Calculated properties

α-quartz SiO2 (space group P3221), As on Si's site next to F on O's site, charge -1, spin 1/2, about C1 symmetry, nucleus: F with 1 Si at 1.58 Å, part of the defect, 2.83 Å from the atom with the most spin | DD-PBE0 on HSE06 geometries (remark: this charge is never the stable one) | isotropic ¹⁹F hyperfine coupling constant: 156 MHz | axial component b of the fluorine-19 hyperfine interaction (A∥ = a_iso + 2b): 13.7 MHz | net unpaired spin inside the atomic Voronoi polyhedron: 0.032 electrons
monoclinic indium gallium zinc oxide InGaZnO4 (space group P2/m), tin–fluorine complex (Sn_Ga–F_i), Ga and Zn ordered in rows, charge +1, spin 1/2, about Cs symmetry, nucleus: F with 2 Zn at 1.95 Å and 1 Sn at 2.07 Å, part of the defect, 2.29 Å from the atom with the most spin | HSE06 (remark: in a test radical the isotropic part was over 25% off the all-electron value) | isotropic ¹⁹F hyperfine coupling constant: 103 MHz | axial component b of the fluorine-19 hyperfine interaction (A∥ = a_iso + 2b): 44.1 MHz
monoclinic HfO2 (space group P2_1/c), fluorine–fluorine complex (F_O–F_i), charge +1, spin 1/2, on the O site with 3 Hf at a mean 2.08 Å, about C1 symmetry, nucleus: F with 3 Hf at 2.15 to 2.43 Å and 1 F at 2.29 Å, part of the defect, 3.69 Å from the atom with the most spin | r2SCAN on HSE06 geometries (remark: a lower, rearranged state exists; in a test radical the isotropic part was over 25% off the all-electron value) | isotropic ¹⁹F hyperfine coupling constant: -0.89 MHz | axial component b of the fluorine-19 hyperfine interaction (A∥ = a_iso + 2b): 1.95 MHz